{"formula": "cyclo[C(CH3)(NCH3)N(CH3)Si] adsorbed on Ru(10-11)", "xc": "optB88-vdW//rev-vdW-DF2", "remark": "the same calculation in rev-vdW-DF2 missed its lab check; a pose with a barely broken bond is lower; some starts fell apart, so it may be short-lived", "formation energy (against CH4(g), NH3(g), SiH4(g) and H2(g)) [eV]": 0.85}
{"formula": "amorphous indium zinc oxide with an atomic In:Zn ratio of 1:3", "case": "O atom (bonded to 1 In and 3 Zn; 3.58 Å from the defect) at interstitial H (charge +1; as a hydroxyl; nearest metals Zn at 2.4 Å, Zn at 2.4 Å, Zn at 2.4 Å, In at 2.5 Å and In at 2.7 Å)", "xc": "LAK on r²SCAN geometries", "remark": "such values missed their lab check; a learned potential made the glass; the sign means little, as η is near 1", "quadrupole coupling C_Q of ¹⁷O [MHz]": -2.23}
{"formula": "GeH4 on bare NiSi(010), Miller indices referred to the Pnma cell with b as the short axis", "case": "coverage 0.89 × 10¹⁴ cm⁻², molecular state", "xc": "vdW-DF2", "remark": "partly dissociated, with a bond stretched by over 18%; the thin slab distorts; the surface is metastable, as it has a lower form; at best metastable, as a reacted form is lower in r2SCAN+rVV10", "shortest bond from adsorbate Ge to surface Ni [Å]": 2.48}
{"formula": "a free-standing (111) film of 5 cation layers cut from monoclinic (P21/c) ZrO2", "case": "with 1 × (O replaced by 2 Cl) on each face per 49 Å² cell", "xc": "r²SCAN+rVV10", "remark": "not checked against measurements", "mean bond length of O bound to 3 cations (at the face with the lower vacuum level) [Å]": 2.16, "mean Bader charge of O bound to 3 cations (at the face with the lower vacuum level) [e]": -1.33, "mean bond length of O bound to 4 cations (at the face with the lower vacuum level) [Å]": 2.20, "mean Bader charge of O bound to 4 cations (at the face with the lower vacuum level) [e]": -1.35}
{"formula": "the gas-phase dissociative ionization e⁻ + Ir(allyl)(CO)3 → Ir(CO)3 + allyl⁺ + 2 e⁻", "xc": "ωB97M-V//ωB97X-D3(BJ)", "remark": "not checked against measurements", "thermochemical threshold energy at 0 K [eV]": 10.92}
{"formula": "decomposition of chemisorbed HI into hydrogen and iodine adatoms on Mo(110) pre-covered with 6.2 iodine atoms per nm²", "case": "lateral cell area: 1.12 nm²", "xc": "rev-vdW-DF2", "I-H distance in the transition state (breaking bond) [Å]": 1.79, "magnitude of the transition state's imaginary frequency (rigid slab) [cm-1]": 368, "net Bader charge on the adsorbate in the transition state [e]": -0.12, "zero-point correction to the forward barrier [eV]": -0.05}
{"formula": "low-density non-crystalline InGaZnO4 (mass density 5.24 g/cm³)", "case": "Ga atom (bonded to 4 O at 1.82 to 1.88 Å) (the higher in coupling of 2 such), melt-quench model no. 5, without defects", "xc": "HSE06 on r²SCAN geometries", "remark": "such values missed their lab check; a learned potential made the glass", "quadrupole coupling C_Q of ⁷¹Ga [MHz]": 14.0}
{"formula": "Si_2O≡Si dangling bond near the Si(001)/Al2O3 interface", "case": "0.6 Å into the Si from interface 1, the upper (001) face of Si against Al2O3, total charge 0, reaction: Si-H → bare Si + H in a nearby bond", "xc": "r²SCAN + harmonic transition-state theory", "remark": "one path at one site in one model; more than one step, with one saddle converged; only H's modes are counted; no tunnelling; the same calculation in HSE06 missed its lab check", "kinetic isotope effect on the forward rate, hydrogen over deuterium (at 125 °C)": 1.9, "kinetic isotope effect on the forward rate, hydrogen over deuterium (at 400 °C)": 1.6, "kinetic isotope effect on the reverse rate, hydrogen over deuterium (at 125 °C)": 1.8, "kinetic isotope effect on the reverse rate, hydrogen over deuterium (at 400 °C)": 1.5}
{"formula": "c-boron nitride", "case": "F_N, neutral, defect concentration 1 × 10²⁰ cm⁻³", "xc": "r²SCAN + T-matrix and Boltzmann transport", "remark": "this method missed its lab check; rough, as a distortion around the defect is nearly unstable", "mean phonon-defect scattering rate from the mass change alone (3 THz) [ns⁻¹]": 0.0036, "mean phonon-defect scattering rate from the mass change alone (4 THz) [ns⁻¹]": 0.012, "mean phonon-defect scattering rate from the mass change alone (6 THz) [ns⁻¹]": 0.065, "mean phonon-defect scattering rate from the mass change alone (8 THz) [ns⁻¹]": 0.23, "mean phonon-defect scattering rate from the mass change alone (12 THz) [ns⁻¹]": 1.8, "mean phonon-defect scattering rate from the mass change alone (16 THz) [ns⁻¹]": 9.0}
{"formula": "copper dialuminide", "sg": "I4/mcm", "case": "freestanding 3.11 nm (110) film, 29 atomic layers, symmetric Al termination, as-cut d12 = 1.35 Å to the subsurface Al layer, T = 300 K, I ∥ [001]", "xc": "RPBE on rescaled r²SCAN geometries", "remark": "not checked against measurements", "ballistic conductance per width [G₀/nm]": 36.2, "ballistic conductance per cross-sectional area [×10¹⁵ S/m²]": 0.885, "ratio to the bulk's ballistic conductance per area": 0.784, "ratio to the bulk's conductivity (at the same constant relaxation time)": 0.651}
{"formula": "Ta", "sg": "Im-3m", "case": "free-standing 0.94 nm thick (110) film, 4 atomic layers", "xc": "RPBE on rescaled r²SCAN geometries", "density of states at the Fermi level [states/(eV atom)]": 1.21}
{"formula": "single gas-phase pair of neutral Zn and Os atoms", "case": "lowest unrestricted SCF solution located", "xc": "scalar-relativistic r²SCAN", "expectation value of S² (2.4 Å apart)": 6.07}